Simulation summary

[PET-MAD-S 1.6 (machine-learned potential)] BiAg4 (C2/m): polycrystalline shear modulus in the Voigt-Reuss-Hill approximation = 12.81 GPa, Hill-averaged Young's modulus = 36.56 GPa, VRH Poisson's ratio = 0.427, longitudinal wave speed cL in a polycrystal = 3.070 km/s, shear sound speed (polycrystalline) = 1.096 km/s, Debye temperature from elastic constants = 136.7 K
[PET-OMat-S (machine-learned potential)] Au2InLuBa2Te6 (C2/m): polycrystalline shear modulus in the Voigt-Reuss-Hill approximation = 14.29 GPa, Hill-averaged Young's modulus = 36.65 GPa, VRH Poisson's ratio = 0.282, longitudinal wave speed cL in a polycrystal = 2.524 km/s, shear sound speed (polycrystalline) = 1.391 km/s, Debye temperature from elastic constants = 144.9 K
[SevenNet-0 (machine-learned potential)] Cd6Mg2S7Se (P3m1): polycrystalline shear modulus in the Voigt-Reuss-Hill approximation = 14.46 GPa, Hill-averaged Young's modulus = 39.60 GPa, stiffness matrix element C11 = 69.68 GPa, stiffness matrix element C12 = 42.97 GPa, stiffness matrix element C13 = 36.74 GPa, stiffness matrix element C33 = 81.57 GPa
[PET-OMat-S (machine-learned potential)] MnMo2Zr (F-43m): polycrystalline shear modulus in the Voigt-Reuss-Hill approximation = 62.34 GPa, Hill-averaged Young's modulus = 167.3 GPa, stiffness matrix element C11 = 318.8 GPa, stiffness matrix element C12 = 105.7 GPa, stiffness matrix element C44 = 42.87 GPa, VRH Poisson's ratio = 0.342
[PET-OMat-S (machine-learned potential)] Ni5RhMo2 (Amm2): polycrystalline shear modulus in the Voigt-Reuss-Hill approximation = 89.04 GPa, Hill-averaged Young's modulus = 236.4 GPa, VRH Poisson's ratio = 0.328, longitudinal wave speed cL in a polycrystal = 5.910 km/s, shear sound speed (polycrystalline) = 2.993 km/s, Debye temperature from elastic constants = 432.9 K
[EAM (force field)] AlAgCoTi (I-4m2) (remark: doubtful: the cell is unstable against strain in DFT): polycrystalline shear modulus in the Voigt-Reuss-Hill approximation = 42.01 GPa, Hill-averaged Young's modulus = 112.5 GPa, stiffness matrix element C11 = 153.3 GPa, stiffness matrix element C12 = 103.1 GPa, stiffness matrix element C13 = 100.8 GPa, stiffness matrix element C33 = 138.8 GPa
[PET-OMAD-S (machine-learned potential)] VGe2 (P6222): polycrystalline shear modulus in the Voigt-Reuss-Hill approximation = 105.0 GPa, Hill-averaged Young's modulus = 253.1 GPa, stiffness matrix element C11 = 266.4 GPa, stiffness matrix element C12 = 57.89 GPa, stiffness matrix element C13 = 83.20 GPa, stiffness matrix element C33 = 314.1 GPa
[SevenNet-l3i5 (machine-learned potential)] FeCe2O4 (I4/mmm) (remark: doubtful: it relaxed to a cell whose proportions differ from the given one's by over 8%): polycrystalline shear modulus in the Voigt-Reuss-Hill approximation = 15.76 GPa, Hill-averaged Young's modulus = 45.36 GPa, stiffness matrix element C11 = 148.1 GPa, stiffness matrix element C12 = 101.8 GPa, stiffness matrix element C13 = 107.8 GPa, stiffness matrix element C33 = 204.0 GPa
[r²SCAN] BeMg5SSe5 (R3): polycrystalline shear modulus in the Voigt-Reuss-Hill approximation = 21.28 GPa, Hill-averaged Young's modulus = 56.59 GPa, stiffness matrix element C11 = 86.86 GPa, stiffness matrix element C12 = 44.62 GPa, stiffness matrix element C13 = 37.21 GPa
[HSE06] WNb7 (I4/mmm) (remark: doubtful: the k-mesh, or the interpolation on it, may be too coarse): polycrystalline shear modulus in the Voigt-Reuss-Hill approximation = 30.07 GPa, Hill-averaged Young's modulus = 85.86 GPa, stiffness matrix element C11 = 230.9 GPa, stiffness matrix element C12 = 213.4 GPa, stiffness matrix element C44 = 21.52 GPa
[PET-OMat-S (machine-learned potential)] GaNi2Y (P63/mmc): polycrystalline shear modulus in the Voigt-Reuss-Hill approximation = 44.90 GPa, Hill-averaged Young's modulus = 116.6 GPa, stiffness matrix element C11 = 196.2 GPa, stiffness matrix element C12 = 88.00 GPa, stiffness matrix element C13 = 56.48 GPa, stiffness matrix element C33 = 117.2 GPa
[LDA] ZnHg3STe3 (R3m): polycrystalline shear modulus in the Voigt-Reuss-Hill approximation = 15.69 GPa, Hill-averaged Young's modulus = 42.70 GPa, stiffness matrix element C11 = 77.88 GPa, stiffness matrix element C12 = 43.46 GPa, stiffness matrix element C13 = 33.44 GPa, stiffness matrix element C33 = 84.53 GPa
[PET-OMat-S (machine-learned potential)] GaZnHf (P63/mmc): polycrystalline shear modulus in the Voigt-Reuss-Hill approximation = 74.55 GPa, Hill-averaged Young's modulus = 183.7 GPa, stiffness matrix element C11 = 205.2 GPa, stiffness matrix element C12 = 63.46 GPa, stiffness matrix element C13 = 76.01 GPa, stiffness matrix element C33 = 186.0 GPa
[SevenNet-l3i5 (machine-learned potential)] Pd7Rh2 (Fmmm): polycrystalline shear modulus in the Voigt-Reuss-Hill approximation = 58.57 GPa, Hill-averaged Young's modulus = 158.3 GPa, VRH Poisson's ratio = 0.352, longitudinal wave speed cL in a polycrystal = 4.700 km/s, shear sound speed (polycrystalline) = 2.248 km/s, Debye temperature from elastic constants = 304.3 K
[SevenNet-0+D3(BJ) (machine-learned potential)] Cs2CdSe2 (Ibam): polycrystalline shear modulus in the Voigt-Reuss-Hill approximation = 5.72 GPa, Hill-averaged Young's modulus = 15.30 GPa, VRH Poisson's ratio = 0.338, longitudinal wave speed cL in a polycrystal = 2.239 km/s, shear sound speed (polycrystalline) = 1.109 km/s, Debye temperature from elastic constants = 109.9 K
[PBEsol] BeMgGe2P4 (I-4), cell parameters taken from MgBeSi2P4: polycrystalline shear modulus in the Voigt-Reuss-Hill approximation = 42.13 GPa, Hill-averaged Young's modulus = 110.2 GPa, stiffness matrix element C11 = 133.9 GPa, stiffness matrix element C12 = 72.93 GPa, stiffness matrix element C13 = 78.19 GPa
[PET-OMAD-S (machine-learned potential)] Al5Ni2Ta (I4/mmm), at a pressure of 6 GPa: polycrystalline shear modulus in the Voigt-Reuss-Hill approximation = 77.90 GPa, Hill-averaged Young's modulus = 201.9 GPa, stiffness matrix element C11 = 266.6 GPa, stiffness matrix element C12 = 87.02 GPa, stiffness matrix element C13 = 144.5 GPa, stiffness matrix element C33 = 196.9 GPa
[PET-OMat-S (machine-learned potential)] ZnMgCu7Ca3 (R-3m), R-3m atomic arrangement with 100% mixed pairs: polycrystalline shear modulus in the Voigt-Reuss-Hill approximation = 24.38 GPa, Hill-averaged Young's modulus = 64.84 GPa, highest Γ-point phonon frequency of the simulation cell = 302.3 cm^-1, total-energy difference E − E(ordered R3m) = 0.381 meV/atom, VRH Poisson's ratio = 0.330, longitudinal wave speed cL in a polycrystal = 4.281 km/s
[PET-OMat-S (machine-learned potential)] Ni3PtGe2 (P4mm): polycrystalline shear modulus in the Voigt-Reuss-Hill approximation = 24.77 GPa, Hill-averaged Young's modulus = 70.93 GPa, stiffness matrix element C11 = 196.3 GPa, stiffness matrix element C12 = 166.2 GPa, stiffness matrix element C13 = 138.0 GPa, stiffness matrix element C33 = 291.4 GPa
[PET-OMAD-S (machine-learned potential)] CdAgRbS2 (P2/c): polycrystalline shear modulus in the Voigt-Reuss-Hill approximation = 5.59 GPa, Hill-averaged Young's modulus = 15.32 GPa, VRH Poisson's ratio = 0.370, longitudinal wave speed cL in a polycrystal = 2.395 km/s, shear sound speed (polycrystalline) = 1.088 km/s, Debye temperature from elastic constants = 123.3 K
[MACE-MPA-0 (machine-learned potential)] CuPdRh6 (C2/m): polycrystalline shear modulus in the Voigt-Reuss-Hill approximation = 104.6 GPa, Hill-averaged Young's modulus = 272.4 GPa, VRH Poisson's ratio = 0.302, longitudinal wave speed cL in a polycrystal = 5.625 km/s, shear sound speed (polycrystalline) = 2.994 km/s, Debye temperature from elastic constants = 413.1 K
[MACE-MPA-0 (machine-learned potential)] Al2CuAgAu4 (R-3m): polycrystalline shear modulus in the Voigt-Reuss-Hill approximation = 12.49 GPa, Hill-averaged Young's modulus = 36.21 GPa, stiffness matrix element C11 = 165.9 GPa, stiffness matrix element C12 = 109.0 GPa, stiffness matrix element C13 = 97.05 GPa, stiffness matrix element C33 = 147.8 GPa
[SevenNet-0 (machine-learned potential)] Ga2MgSiN4 (I-42m): polycrystalline shear modulus in the Voigt-Reuss-Hill approximation = 89.23 GPa, Hill-averaged Young's modulus = 229.2 GPa, stiffness matrix element C11 = 258.8 GPa, stiffness matrix element C12 = 135.6 GPa, stiffness matrix element C13 = 146.6 GPa, stiffness matrix element C33 = 220.7 GPa
[EAM (force field)] MgPd4Au4 (I4/mmm): polycrystalline shear modulus in the Voigt-Reuss-Hill approximation = 32.88 GPa, Hill-averaged Young's modulus = 92.01 GPa, stiffness matrix element C11 = 203.4 GPa, stiffness matrix element C12 = 106.9 GPa, stiffness matrix element C13 = 142.4 GPa, stiffness matrix element C33 = 180.0 GPa
[r²SCAN] Sn2SrBaSe4 (P2/m): polycrystalline shear modulus in the Voigt-Reuss-Hill approximation = 25.40 GPa, Hill-averaged Young's modulus = 64.46 GPa, VRH Poisson's ratio = 0.269, longitudinal wave speed cL in a polycrystal = 3.920 km/s, shear sound speed (polycrystalline) = 2.204 km/s
[PET-OMat-S (machine-learned potential)] Lu3LaAs4 (Cmmm): polycrystalline shear modulus in the Voigt-Reuss-Hill approximation = 47.28 GPa, Hill-averaged Young's modulus = 117.7 GPa, VRH Poisson's ratio = 0.244, longitudinal wave speed cL in a polycrystal = 4.165 km/s, shear sound speed (polycrystalline) = 2.423 km/s, Debye temperature from elastic constants = 274.3 K
[PET-OMat-S (machine-learned potential)] CoFe3Gd4Si4 (I-42m): polycrystalline shear modulus in the Voigt-Reuss-Hill approximation = 43.13 GPa, Hill-averaged Young's modulus = 103.3 GPa, stiffness matrix element C11 = 188.7 GPa, stiffness matrix element C12 = 10.26 GPa, stiffness matrix element C13 = 33.79 GPa, stiffness matrix element C33 = 52.84 GPa
[MACE-MPA-0 (machine-learned potential)] Fe5Si7 (I4mm): polycrystalline shear modulus in the Voigt-Reuss-Hill approximation = 82.75 GPa, Hill-averaged Young's modulus = 209.2 GPa, stiffness matrix element C11 = 238.1 GPa, stiffness matrix element C12 = 123.8 GPa, stiffness matrix element C13 = 94.01 GPa, stiffness matrix element C33 = 231.7 GPa
[MACE-MPA-0 (machine-learned potential)] CoScBaO6 (P312): polycrystalline shear modulus in the Voigt-Reuss-Hill approximation = 19.53 GPa, Hill-averaged Young's modulus = 54.68 GPa, stiffness matrix element C11 = 117.8 GPa, stiffness matrix element C12 = 88.90 GPa, stiffness matrix element C13 = 76.78 GPa, stiffness matrix element C33 = 104.5 GPa
[MACE-MPA-0 (machine-learned potential)] AgNi2AlTe4 (I-42m): polycrystalline shear modulus in the Voigt-Reuss-Hill approximation = 17.50 GPa, Hill-averaged Young's modulus = 47.53 GPa, stiffness matrix element C11 = 74.22 GPa, stiffness matrix element C12 = 51.40 GPa, stiffness matrix element C13 = 46.30 GPa, stiffness matrix element C33 = 66.89 GPa
[MACE-MPA-0 (machine-learned potential)] CrZrSi4C6 (Pmm2): polycrystalline shear modulus in the Voigt-Reuss-Hill approximation = 76.03 GPa, Hill-averaged Young's modulus = 201.4 GPa, VRH Poisson's ratio = 0.325, longitudinal wave speed cL in a polycrystal = 8.542 km/s, shear sound speed (polycrystalline) = 4.354 km/s, Debye temperature from elastic constants = 647.2 K
[PBEsol] TiCaSrO4 (Cmcm), cell parameters taken from SrCaGeO4: polycrystalline shear modulus in the Voigt-Reuss-Hill approximation = 87.79 GPa, Hill-averaged Young's modulus = 225.9 GPa, VRH Poisson's ratio = 0.286, longitudinal wave speed cL in a polycrystal = 7.970 km/s, shear sound speed (polycrystalline) = 4.360 km/s